Calculated properties

non-crystalline InGaZnO4 formed by cooling at 3 kelvin per picosecond, O atom (bonded to 2 In and 1 Ga; 3.82 Å from the defect) at an O vacancy (charge +2; the missing O was bonded to 1 Ga and 2 Zn; nearest metals Ga at 2.0 Å, Zn at 2.1 Å, Zn at 2.7 Å, Ga at 3.1 Å and Ga at 3.1 Å) by HSE06 on r2SCAN geometries (remark: such values missed their lab check; a learned potential made the glass; the structure isn't a minimum in HSE06; includes a lasting rearrangement of the glass) => C_Q(¹⁷O) 5.01 MHz